Simulation summary

hybrid DFT (HSE06) run on BaCa2MgSi2O8 (P-3m1) finished: theoretical minimum direct band gap = 6.601 eV
MACE-MPA-0 (machine-learned potential) run on Ni3PtGe2Si2 (Pm) finished: E_form = -0.43 eV per atom
rVV10 run on C54H58Ge2 (P-1) finished: E_form = -0.10 eV per atom
vdW-DF-C09 run on ordered AlI0.5Br0.5 (C2/m), keeping the Ga2IBr lattice finished: mh* (harmonic average over directions) = 0.290 m_0
GFN1-xTB (tight binding) run on Rh7Sn intermetallic (Fm-3m) finished: arithmetic mean of the Voigt and Reuss shear moduli = 99.24 GPa, E_VRH = 257.5 GPa, elastic tensor component C11 = 308.0 GPa, elastic tensor component C12 = 163.8 GPa, elastic tensor component C44 = 122.9 GPa, ν (Hill average) = 0.297
hybrid DFT (HSE06) run on C9Si7 (P3m1) finished: electronic DOS in a window of about ±0.4 eV centered on the Fermi energy = 0.117 states/eV per atom
PBEsol+DMFT run on W2CoAg (Pmm2), at 4 GPa finished: largest persistent d-electron local moment in the paramagnet = 0.233 μ_B, largest instantaneous d-shell magnetic moment = 1.509 μ_B, effective mass enhancement = 1.206
SevenNet-l3i5 (machine-learned potential) run on BaPbCoGe2 (I4mm) (remark: without LO-TO splitting) finished: highest-frequency Γ mode without LO–TO splitting = 183 cm^-1
DFT (LDA) run on CsGaCl3 (Pm-3m) finished: E_form = -1.65 eV per atom
DFT-PBEsol run on Sc2AlSb (scandium aluminum antimonide) (Cmcm), keeping the Sc2SnSb lattice finished: electronic DOS in a window of about ±0.2 eV centered on the Fermi energy = 0.600 states/eV per atom, arithmetic mean of the Voigt and Reuss shear moduli = 29.48 GPa, E_VRH = 75.44 GPa, ν (Hill average) = 0.279, longitudinal sound velocity vl (polycrystalline) = 4.808 km/s, isotropic aggregate VS = 2.660 km/s
M06-SX run on MgAg2ZrSe4 (magnesium silver zirconium selenide) (I-4), +1.2% biaxial strain parallel to (001) finished: theoretical band gap = 2.95 eV
DFT-PBEsol run on V3As2 (P4/m), -1.5% biaxial strain in the (110) plane finished: electronic DOS in a window of about ±0.4 eV centered on the Fermi energy = 0.809 states/eV per atom, spin polarization ratio near the Fermi energy = 8.93 %, largest on-site spin moment = 0.864 μ_B, strain energy per atom = 6.331 meV atom⁻¹, mean in-plane stress σ∥ (positive = tensile) = -4.689 GPa